DFT results

We ran rev-vdW-DF2//r2SCAN+rVV10 on the reaction HCl(g) → HCl(surface, split or whole) on (10-10) surface of GaN, capped with one NH2 per top-layer Ga and one H per top-layer N, after uptake of 1.0 HCl per nm² (0.99 nm² slab cell) (remark: not checked against measurements) and found that its average reaction energy from zero to this coverage is -1.52 eV.

We ran r2SCAN+rVV10 on the reaction H(surface) + 1/2 Cl2(g) → Cl(surface) + 1/2 H2(g) on Ge(111), with one H on each top Ge atom, after replacing 4.8 H per nm² by Cl (1.25 nm² cell) (remark: this method missed its lab check on metals) and found that its average reaction energy from zero to this coverage is -1.64 eV.

We ran RPBE//r2SCAN+rVV10 on the reaction 1/2 S2(g) → S(surface) on S adsorbed on clean W(110), coverage 10.6 nm⁻² (0.85 nm² slab cell) (remark: r2SCAN+rVV10 missed its lab check) and found that its average reaction energy from zero to this coverage is -2.59 eV and its mean energy change of the reaction on going from 7.1 nm⁻² to this coverage is -1.44 eV.

We ran RPBE//r2SCAN+rVV10 on the reaction H(surface) + 1/2 I2(g) → I(surface) + 1/2 H2(g) on 4H-SiC(000-1), with one H on each top C atom, after replacing 3.1 H per nm² by I (0.98 nm² cell) (remark: r2SCAN+rVV10 missed its lab check on metals; on the hexagonally stacked one of this polytype's two terraces) and found that its average reaction energy from zero to this coverage is 0.69 eV.

When the reaction O(g) → O(surface) on O adsorbed on clean Ag(100), coverage 9.0 nm⁻² (1.33 nm² slab cell) is calculated with r2SCAN+rVV10 (remark: this method missed its lab check; a rebuilt layer, which a real surface needn't reach), the average reaction energy from zero to this coverage is -3.54 eV.

We ran rev-vdW-DF2//r2SCAN+rVV10 on the reaction NH3(g) → N(surface) + 3/2 H2(g) on N adsorbed on clean Rh(100), coverage 0.9 nm⁻² (1.15 nm² slab cell) (remark: r2SCAN+rVV10 missed its lab check) and found that its average reaction energy from zero to this coverage is 0.25 eV.

When the reaction HBr(g) → HBr(surface, split or whole) on originally adsorbate-free amorphous Al2O3 following an uptake of 2.7 HBr per nm² (1.11 nm² slab cell) is calculated with rev-vdW-DF2//r2SCAN+rVV10 (remark: not checked against measurements; a rebuilt layer, which a real surface needn't reach; one patch of a glass that a learned potential made), the average reaction energy from zero to this coverage is -1.83 eV and the mean energy change of the reaction on going from 0.9 nm⁻² to this coverage is -1.54 eV.

When the reaction Cl(g) → Cl(surface) on initially bare Au(100), after adsorbing 11.9 Cl per nm² (1.34 nm² cell) is calculated with RPBE//r2SCAN+rVV10 (remark: r2SCAN+rVV10 missed its lab check; a rebuilt layer, which a real surface needn't reach), the average reaction energy from zero to this coverage is -1.77 eV.

When the reaction 1/2 S2(g) → S(surface) on silicon (100) surface, initially bare with p(2×2) buckled dimers, with 10.2 × 10¹⁴ S atoms/cm² adsorbed (1.18 nm² slab cell) is calculated with rev-vdW-DF2//r2SCAN+rVV10 (remark: r2SCAN+rVV10 missed its lab check on metals; a rebuilt layer, which a real surface needn't reach), the average reaction energy from zero to this coverage is -2.17 eV and the mean energy change of the reaction on going from 6.8 nm⁻² to this coverage is -1.76 eV.

When the reaction I(g) → I(surface) on I adsorbed on clean Nb(110), coverage 1.1 nm⁻² (0.92 nm² slab cell) is calculated with rev-vdW-DF2//r2SCAN+rVV10 (remark: r2SCAN+rVV10 missed its lab check), the average reaction energy from zero to this coverage is -4.05 eV.

When the reaction NH3(g) → N(surface) + 3/2 H2(g) on N adsorbed on clean Ir(100), coverage 10.2 nm⁻² (1.18 nm² slab cell) is calculated with r2SCAN+rVV10 (remark: this method missed its lab check; a rebuilt layer, which a real surface needn't reach), the average reaction energy from zero to this coverage is 1.02 eV.

We ran RPBE//r2SCAN+rVV10 on the reaction H(g) → H(surface) on initially adsorbate-free β-Si3N4(0001) surface in a rearranged configuration, carrying adsorbed H at 4.0/nm² (1.50 nm² slab cell) (remark: not checked against measurements; its edge-sharing tetrahedra may be unusually reactive) and found that its average reaction energy from zero to this coverage is -3.52 eV.